Simulation summary

When Sn4As3 in #166 is calculated with r2SCAN+rVV10, the elongation of the equilibrium morphology is 1, the flatness of the equilibrium crystal habit is 1.12, the area fraction of the dominant facet family in the Wulff shape is 26 %, the ⟨γ⟩_Wulff is 0.579 J m⁻², the formation energy at a particle size of 5 nm is 0.026 eV per atom and the Wadell sphericity of the Wulff polyhedron is 0.95.
We ran hybrid DFT (HSE06) on TbTiTaO6 in #31 and found that its cell volume per atom is 12 Å³ per atom.
When Cu2Hg3S4 in #60 is calculated with hybrid DFT (HSE06), the calculated electronic band gap is 1.2 eV.
When KYCdSe3 in #63 is calculated with HSE06+D3, the ΔHf is -1.6 eV per atom.
When Hf5CrSb2 (1 0 0) in #140 is calculated with DFT (r2SCAN), the surface energy is 1.3 J m⁻².
We ran LDA against the same mixture relaxed again on chalcopyrite MgSnSb2 (compare: mixture) and found that its LDA energy relative to the mixture of competing phases is 53 meV/atom.
We ran DFT (r2SCAN) on a neutral Sr vacancy in Sr3Au4Ge4 in #71 and found that its change in total supercell magnetisation on introducing a vacancy is 0.00 μB.
When SrCa15Bi32O64 in #12 is calculated with r2SCAN+rVV10, the cell volume per atom is 17 Å³ per atom.